HSE predicts that BaAgI3 (space group C2/m) has a theoretical band-gap energy of 3.72 eV. MS0 predicts that the (11-20) surface of KPrS2 (space group R-3m) (4.1 Å film) has an electron affinity (EA) of 3.37 eV. r²SCAN+D3(BJ) gives a neutral vacancy on the S sublattice (next to 3 Sn) in SnPt2S2Se4 (space group P3m1) (supercell of 36 atoms) a theoretical electronic gap between occupied and empty levels of 0.070 eV. r²SCAN+D4 predicts that a (010)-oriented surface of Hg2Zn3S4Se (space group Cm) (t_film = 5.9 Å) has an electron affinity (EA) of 4.10 eV. LDA gives a neutral vacancy on the Hf sublattice in Hf2ZrTiN2 (space group Amm2) (24-atom cell, μi = μi(pure element)) (remark: doubtful: it includes the strain energy of another functional's geometry) an E_form of 4.43 eV. r²SCAN predicts that Cs substituting for Rb in RbBaRhF6 (space group F-43m) (1 in 4) has a unit cell dimension a of 8.302 Å, a ⟨d⟩ from the doped site to its 12 NNs of 2.995 Å and a change in cell volume per atom of 1.773 %. r²SCAN predicts that a (001)-oriented surface of AgBO2 (space group C2/c) (t_film = 11.4 Å) has a surface energy per unit area of 0.67 J m⁻². r²SCAN predicts that a (11-20)-oriented surface of Hf4AuC2P (space group P-6m2) (t_film = 5.0 Å) has an electronic density of states near the Fermi level (within about 0.2 eV) of 0.576 states/eV per atom. rev-vdW-DF2 gives the (11-20) surface of IrNiSi4 (space group R-3m) (7.8 Å film) an electronic density of states near the Fermi level (within about 0.2 eV) of 0.405 states/eV per atom. HSE gives Ge substituting for C in Ta2GaC MAX phase (space group P63/mmc) (1 in 8) a substitutional energy of 5.17 eV. GGA-PBEsol predicts that a (100)-oriented surface of FrAgF5 (space group C2/m) (t_film = 4.4 Å) has a work function of 8.21 eV. r²SCAN gives V2Al3 (space group C2/m) an E_form of -0.28 eV atom⁻¹.